First-principles data

1. clean TiN(100), surface Ti atom (bonded to 5 N, and to C of the adsorbate; 0.1 Å above the adsorbate-free surface's top heavy atom; one of 2 alike) beside the adsorbed product of the step ZnEt* → Zn* + Et* (earlier: ZnEt2 dissociates at its bond to Et), coverage 0.86 per nm²: RPBE ΔSCF on r2SCAN+rVV10 geometries (remark: its lab check passed, but had no case like this; its calibration, in a metal, may not carry over; the product may have lower forms) Ti 2p3/2 BE (vs. E_F, one-point calibration to experiment) 455.04 eV